V2MoTe6 (C2/m) by r²SCAN+rVV10 → shear modulus of elasticity 21.4 GPa, modulus of elasticity 52.9 GPa, Poisson coefficient 0.24, D_calc 6.92 g cm⁻³, bulk modulus 31.9 GPa, AU 1.6
SnNa2Br6 (P-31m) by r²SCAN+rVV10 → shear modulus of elasticity 5.2 GPa, modulus of elasticity 13.6 GPa, Poisson coefficient 0.30, D_calc 3.85 g cm⁻³, bulk modulus 10.9 GPa, AU 4.8
Rh3AgCa2O8 (R3m) by DFT (r2SCAN) → shear modulus of elasticity 36.1 GPa, modulus of elasticity 99.6 GPa, Poisson coefficient 0.38, D_calc 5.74 g cm⁻³, bulk modulus 140 GPa, AU 1.3
In4PdRhBa2 (Amm2) by DFT (r2SCAN) → shear modulus of elasticity 23.0 GPa, modulus of elasticity 58.8 GPa, Poisson coefficient 0.28, D_calc 7.34 g cm⁻³, bulk modulus 39.0 GPa, AU 1.3
CaTaB4 (P6/mmm) by DFT (r2SCAN) → shear modulus of elasticity 197 GPa, modulus of elasticity 445 GPa, Poisson coefficient 0.13, D_calc 7.06 g cm⁻³, bulk modulus 198 GPa, AU 0.16
Be2Gd2GeO7 (P-42_1m) by DFT (r2SCAN) → shear modulus of elasticity 85.6 GPa, modulus of elasticity 219 GPa, Poisson coefficient 0.28, D_calc 6.39 g cm⁻³, bulk modulus 163 GPa, AU 0.07
Ba4BiAsO (I4mm) by r²SCAN+rVV10 → shear modulus of elasticity 20.0 GPa, modulus of elasticity 50.8 GPa, Poisson coefficient 0.27, D_calc 5.74 g cm⁻³, bulk modulus 37.4 GPa, AU 0.09
Al3Si (Pm-3m) by DFT (r2SCAN) → shear modulus of elasticity 22.6 GPa, modulus of elasticity 62.5 GPa, Poisson coefficient 0.38, D_calc 2.95 g cm⁻³, bulk modulus 88.6 GPa, AU 1.3